DFT results

When Ti₇NbN₈ (space group P6₃/mmc) is calculated with r²SCAN, the net moment is 0.00 μB per atom.

We ran r2SCAN+rVV10 on SnGeTe2 (space group R3m) and found that its volume is 29.7 Å³ per atom.

We ran PBEsol, with HSE06's band energies on Zn₂AlAsSe₂ (space group Cmc2₁) (carriers: electrons) and found that its electron mobility from full matrix elements, along the best axis is 1100 cm²/(V s), its weighted electron mobility, the mobility times the density-of-states mass to the power 3/2 is 52 cm²/(V s), its momentum relaxation time of electrons is 83 fs, its size of the Seebeck coefficient with 10¹⁸ electrons per cm³, by that model is 210 μV/K, its acoustic phonons' share of the electrons' resistance, to the nearest 5% is 0.00 % and its electrons' density-of-states mass on HSE06's bands is 0.14 mₑ.

When BeAl3As3S (space group Pmn21) is calculated with HSEsol, the energy of formation is -0.68 eV per atom.